Simulation summary

We ran r2SCAN meta-GGA on Fe3CoSi4 (1-20) in No. 1 and found that its surface energy is 2.14 J/m².
When CdIn2PbP4 (121) in No. 82 is calculated with r²SCAN+rVV10, the surface energy is 0.75 J/m².
When the (111) surface of ScCu2Al in Fm-3m is calculated with DFT (PBEsol), the surface energy is 1.75 J/m².
When the (001) surface of Sn3Ge in P-4m2 is calculated with r2SCAN meta-GGA, the surface energy is 0.72 J/m².
We ran r2SCAN meta-GGA on NdNi2Sb2 (116) in No. 139 (treated as non-magnetic) and found that its surface energy is 0.70 J/m².
When Gd2Mn2Ni5Cu3 (10-11) in No. 160 is calculated with r2SCAN meta-GGA, the surface energy is 1.67 J/m².
When Cu3Au-type PtCu3 (221) is calculated with r2SCAN meta-GGA, the surface energy is 1.82 J/m².
We ran r²SCAN+rVV10 on IrTe3 (100) in No. 29 and found that its surface energy is 0.71 J/m².
We ran r2SCAN meta-GGA on ZrTi2 (100) in No. 12 and found that its surface energy is 1.89 J/m².
When ordered MgHf0.5Zr1.5N3 (131) in No. 12 is calculated with r2SCAN meta-GGA, the surface energy is 1.38 J/m².
When a (10-11)-oriented surface of strontium dithionate (SrS2O6) in No. 166 is calculated with r2SCAN meta-GGA, the surface energy is 0.13 J/m².
When PbHgSe2 (11-20) in No. 156 is calculated with r²SCAN+rVV10, the surface energy is 0.37 J/m².
We ran r2SCAN meta-GGA on RhCuAl2 (211) in No. 225 and found that its surface energy is 1.77 J/m².
When the (021) surface of Cs2SnTe4 in C2 is calculated with r²SCAN+rVV10 (remark: perhaps lowered by a distortion), the surface energy is 0.23 J/m².
We ran r2SCAN meta-GGA on the (112) surface of ZnSiAs2 in P-4m2 and found that its surface energy is 0.70 J/m².
When DyTaB4 (10-13) in No. 191 is calculated with r2SCAN meta-GGA, the surface energy is 2.76 J/m².
We ran r2SCAN meta-GGA on Pb3Th5O4 (104) in No. 123 and found that its surface energy is 0.85 J/m².
We ran r2SCAN meta-GGA on Ba2Sr3Ge2N6 (11-1) in No. 15 and found that its surface energy is 0.77 J/m².
When Y2PtO5 (001) in No. 12 is calculated with DFT (PBEsol) (remark: may be polar), the surface energy is 1.43 J/m².
We ran r2SCAN meta-GGA on GaSn9 (321) in No. 82 and found that its surface energy is 0.67 J/m².
When the (110) surface of Nb12Ge3Sb in Fm-3 is calculated with r2SCAN meta-GGA, the surface energy is 2.05 J/m².
We ran r²SCAN+rVV10 on ZnAlNOF6 (011) in No. 62 and found that its surface energy is 0.58 J/m².
We ran r²SCAN+rVV10 on HfSn2S4 (001) in No. 62 and found that its surface energy is 0.34 J/m².
We ran r2SCAN meta-GGA on Al3BS6 (110) in No. 7 (remark: may be polar) and found that its surface energy is 0.48 J/m².